{"compound": "amorphous Al2SiO5", "system": "reaction Si-O + HCl → Si-Cl + H-O of one molecule with one Si-O bond, at one 1.59 Å bond picked as typical, with the attacked Si bonded to 4 O, and the leaving O to 1 Si and 1 Al at an angle of 143° to the bond", "method": "r2SCAN+rVV10", "remark": "this method missed its lab check on reaction energies; a learned potential made the glass; the search is unsure in glasses with a metal; the molecule splits at another bond first", "reaction energy (from the free gas and the empty glass, negative if favourable) [eV]": 1.39}
{"compound": "reaction Mo(N(CH3)2)* → Mo(CH3NCH2)* + H* on Mo/Si-terminated tetragonal MoSi2(110)", "method": "RPBE//rev-vdW-DF2", "remark": "this method puts whole depositions too far uphill", "reaction energy (each species adsorbed separately) [eV]": 0.76}
{"compound": "reaction AlH2(iPr-amd)* → AlH(iPr-amd)* + H* on Al-terminated Ni2Al3(10-11)", "system": "iPr-amd: N,N'-diisopropylacetamidinate", "method": "rev-vdW-DF2", "remark": "this method puts whole depositions too far uphill", "reaction energy (each species adsorbed separately) [eV]": -0.50}
{"compound": "the reaction HCOOH* → COOH* + H* on Ru(0001) precovered with 1.9 (MeCp) per nm²", "system": "1.59 nm² cell", "method": "RPBE//rev-vdW-DF2", "remark": "not checked against measurements", "reaction energy (each species adsorbed separately) [eV]": -0.64}
{"compound": "hydrogen-free a-SiOC containing 9 at.% carbon (Si42C10O64 cell)", "system": "reaction Si-C + HCl → Si-Cl + H-C of one molecule with one Si-C bond, at one 1.89 Å bond picked as typical, with the attacked Si bonded to 3 O and 1 C, and the leaving C to 4 Si at angles of 107°, 114° and 117° to the bond", "method": "r2SCAN on r2SCAN+rVV10 geometries", "remark": "the same calculation in r2SCAN+rVV10 missed its lab check on reaction energies; the glass is a bond-switching model", "reaction energy (from the free gas and the empty glass, negative if favourable) [eV]": 2.12}
{"compound": "CH3CH2OH* → CH3CHOH* + H* on acac-precovered Mo(110) (2.3 acac/nm²)", "system": "1.75 nm² cell, acac: acetylacetonate", "method": "optB88-vdW//rev-vdW-DF2", "remark": "not checked against measurements; the layer has a lower arrangement that the search missed", "reaction energy (each species adsorbed separately) [eV]": 0.27}
{"compound": "NiAl(110) with 4.3 Br per nm² on the terrace", "system": "etch step *NiBr + *Br → NiBr2(g) (the Ni is an adatom, and takes Br from the terrace), 0.92 nm² cell", "method": "rev-vdW-DF2//r2SCAN+rVV10", "remark": "not checked against measurements", "reaction energy (to the adsorbed product in its lowest form found) [eV]": -0.15}
{"compound": "fluorinated (-111) surface of monoclinic ZrO2 with 18.0 F atoms per nm²", "system": "ligand transfer F* + CCl4 → Cl* + CFCl3, which hands Cl to a top Zr atom (originally bonded to 5 F and 3 O), 1.33 nm² cell", "method": "HSE06-D3(BJ)//r2SCAN+rVV10", "remark": "not checked against measurements; other bonds change too; the product has a lower form; the starting site has a lower form; the surface is metastable, as it has a lower form", "reaction energy (from the separated reactants to the separated products) [eV]": 0.86, "desorption energy of the gaseous product [eV]": 0.51}
{"compound": "reaction Ti(N(CH3)2)4* → Ti(CH3NCH2)(N(CH3)2)3* + H* on Si/Ti-terminated C54-TiSi2(131) (axes a < b < c)", "method": "optB88-vdW//rev-vdW-DF2", "remark": "this method puts whole depositions too far uphill", "reaction energy (each species adsorbed separately) [eV]": -0.29}
{"compound": "otherwise H-passivated Ge(001)-2×1 surface", "system": "reaction PH2* + H* → PH* + H2(g) (elimination from an adsorbed fragment; the group's H leaves with the other site's H) at neighbouring atoms of two dimers in one row (Ge-PH2 and Ge-H), 2.56 nm² cell", "method": "r2SCAN+rVV10", "remark": "not checked against measurements; its electronic state is in doubt; the path's product lies well above the lowest", "reaction energy (to the adsorbed products, before desorption) [eV]": 2.01, "desorption energy of the gaseous product [eV]": 0.02}
{"compound": "a-GeSe2", "system": "reaction Ge-Se + HF → Ge-F + H-Se of one molecule with one Ge-Se bond, at one 2.56 Å bond picked for a low transition state, with the attacked Ge bonded to 2 Se, and the leaving Se to 2 Ge at an angle of 111° to the bond", "method": "r2SCAN+rVV10", "remark": "this method missed its lab check on reaction energies; a learned potential made the glass", "reaction energy (from the free gas and the empty glass, negative if favourable) [eV]": -0.26}
{"compound": "the reaction NH3* → NH2* + H* on Ir(211) precovered with 1.6 (Cp) per nm²", "system": "1.82 nm² cell", "method": "optB88-vdW//rev-vdW-DF2", "remark": "not checked against measurements", "reaction energy (each species adsorbed separately) [eV]": -0.64}
{"compound": "HCN* → CH* + N* on Si-terminated tetragonal WSi2(112) with 14.5 preadsorbed Si atoms/nm²", "system": "1.24 nm² cell", "method": "rev-vdW-DF2", "remark": "not checked against measurements; an adsorbed state may be short-lived; the search may have missed a lower arrangement of the layer", "reaction energy (each species adsorbed separately) [eV]": -1.96}
{"compound": "the reaction CH2OH* → HCHO* + H* on Al/Cu-terminated η2-CuAl(001) (axes b < c < a)", "method": "optB88-vdW//rev-vdW-DF2", "remark": "not checked against measurements", "reaction energy (each species adsorbed separately) [eV]": -0.54}
{"compound": "dissociation of adsorbed SiH2I2 into SiH2I* and I* on Si-terminated CoSi2(111) bearing 6.3 CH2CHCH2 per nm²", "system": "1.12 nm² cell", "method": "rev-vdW-DF2", "remark": "not checked against measurements; the surface itself rearranges; the layer rearranges into a higher form than its reference, and a lower one may exist; the search may have missed a lower arrangement of the layer", "reaction energy (each species adsorbed separately) [eV]": 1.49}
{"compound": "amorphous InGaZnO4", "system": "reaction Ga-O + HCl → Ga-Cl + H-O of one molecule with one Ga-O bond, at one 1.87 Å bond picked as typical, with the attacked Ga bonded to 5 O, and the leaving O to 1 Ga, 2 Zn and 1 In at angles of 103°, 106° and 131° to the bond", "method": "rev-vdW-DF2 on r2SCAN+rVV10 geometries", "remark": "the same calculation in r2SCAN+rVV10 missed its lab check on reaction energies; a learned potential made the glass; other bonds change too; the search is unsure in glasses with a metal; the molecule falls apart with no barrier; the attacked bond doesn't fully break", "reaction energy (from the free gas and the empty glass, negative if favourable) [eV]": 1.75}
{"compound": "elementary reaction AlH2(Cp)* → AlH2* + (Cp)* at the Al/Ru-terminated (110) face of RuAl", "method": "optB88-vdW//rev-vdW-DF2", "remark": "this method puts whole depositions too far uphill; an adsorbate's ring lies on the surface, and has nearly left its metal", "reaction energy (each species adsorbed separately) [eV]": 0.15}
{"compound": "reaction Hf(NH2)Cp2Cl2* → HfCp2(NH)Cl2* + H* on Hf/N-terminated HfN(100)", "method": "optB88-vdW//rev-vdW-DF2", "remark": "this method puts whole depositions too far uphill; an adsorbate's ring lies on the surface, and has nearly left its metal", "reaction energy (each species adsorbed separately) [eV]": -0.07}
{"compound": "Pt(CH3)(CO)2(ads) → Pt(CO)2(ads) + CH3(ads) on Pt(111)", "method": "RPBE//rev-vdW-DF2", "remark": "this method puts whole depositions too far uphill; a ligand is bound by another atom than usual", "reaction energy (each species adsorbed separately) [eV]": -0.39}
{"compound": "the reaction CH3CH(CH3)CH3* → CH3CH(CH2)CH3* + H* on Al/Cu-terminated θ-CuAl2(101)", "method": "r2SCAN+rVV10//rev-vdW-DF2", "remark": "not checked against measurements", "reaction energy (each species adsorbed separately) [eV]": -0.01}
{"compound": "bare Ni(111)", "system": "reaction SiMe3(NMe2) → SiMe3* + NMe2* (dissociative adsorption), 0.83 nm² cell", "method": "RPBE//r2SCAN+rVV10", "remark": "not checked against measurements; other bonds change too", "reaction energy (from the separated reactants to the product) [eV]": 1.11}
{"compound": "non-crystalline Si3N4 with surface concentrations [NH2] = 4.3 nm⁻² and [NH] = 4.3 nm⁻²", "system": "etch step (*N)2(*NH)SiF + HCl(g) → (*N)(*NH)SiClF + *NH (HCl breaking the Si-N back bond (to *N)), at the Si that starts bonded to F at 1.61, N at 1.70, N at 1.78 and N at 1.82 Å, whose 1.78 Å bond breaks, 1.16 nm² cell", "method": "RPBE//r2SCAN+rVV10", "remark": "not checked against measurements; one patch of a glass that a learned potential made; one site of one small amorphous model; the surface is metastable, as it has a lower form", "reaction energy (from the separated reactants to the product, at the best site found) [eV]": -0.97}
{"compound": "the reaction SiH3N(C(CH3)(NCH3))(CH3)* → Me-amd* + SiH3* on Ni/Si-terminated NiSi(010) (axes b < a < c)", "system": "Me-amd: N,N'-dimethylacetamidinate", "method": "rev-vdW-DF2", "remark": "not checked against measurements; a pose with a barely broken bond is lower", "reaction energy (each species adsorbed separately) [eV]": -0.85}
{"compound": "NH* + O* → OH* + N* on Rh(100)", "method": "r2SCAN+rVV10//rev-vdW-DF2", "remark": "not checked against measurements", "reaction energy (each species adsorbed separately) [eV]": 0.21}